Computed values

Ge-doped GaAs (1.1×10¹⁵ cm⁻³) under +0.3% strain | VASP (r2SCAN) (remark: the next with an even envelope) | energy separation to the next level: 12.3 meV
B19 TiAu martensite(0 0 1) surface | r2SCAN+rVV10 | surface energy per unit area: 1.90 J/m2
ZrTi₂Ga (space group Cmcm) | r2SCAN meta-GGA | highest magnetic moment on any atom: 0.55 μ_B | μ_0M_s: 0.00 T | magnitude of the spin polarization at the Fermi level: 0.0 % | E(lowest non-FM order) − E(FM): -5 meV per magnetic atom
Na₄TeI₂ (space group R3̄m) | r2SCAN meta-GGA | ε∞ (r2SCAN): 3.16
Pd₂B (space group Pnnm) | r2SCAN+rVV10 | E_f: -0.27 eV atom⁻¹
Ni4Ga5Sb (space group P3m1) | r2SCAN meta-GGA | E_f: -0.33 eV atom⁻¹
PdHf₂S₆ (space group P3̄m1) | r2SCAN meta-GGA | E_f: -1.27 eV atom⁻¹
WS₂:Nb ([Nb] = 10^19.8 cm⁻³, growth temperature 1100 °C, anion share 0.76) | Our DFT code (r2SCAN) (remark: in holes, at the solubility limit) | log₁₀(doping limit/cm⁻³): 20.84
Si: silicon with 1 N and 2 O added, and 2 Si removed, in charge state −1, structure ab844a | r2SCAN meta-GGA | energy referenced to the starting point: -0.22 eV
InRh₃V₄O₁₆ (space group P2/m) | r2SCAN meta-GGA | decomposition energy ΔEd (compound minus competing phases): 6 meV per atom
1.6 µm of (GeSi)(Si), doped to 2e15 cm⁻³ | VASP (PBE) | reverse bias at breakdown: 34.2 V | v_drift of electrons at breakdown: 0.876 10⁷ cm/s | field for a hole ionization rate of 10⁴ cm⁻¹: 0.263 MV/cm
Sr4MgRe2O12 (space group R-3m) | r2SCAN meta-GGA | ρ_calc: 6.58 g/cm3 | cohesive energy Ec: 5.72 eV atom⁻¹
Li₂Ca₂O₃ (space group R3̄m) | DD-r2SCANH | computed bandgap energy: 7.21 eV
Th₂Ge₂As (space group I4/mmm) | r2SCAN+rVV10 | E_f: -1.01 eV atom⁻¹
LuAgTe₂ (space group P3m1) | HSE06 hybrid DFT | computed lowest direct bandgap: 2.45 eV
ScIr₃B₄ (space group P6₃/m), hydrogen interstitial | r2SCAN meta-GGA | binding energy (BE) of one additional H atom: -1.39 eV | ΔV_rel(H_i): 3.1 Å3 | change in total magnetic moment of the cell on adding one H atom: 0.00 μ_B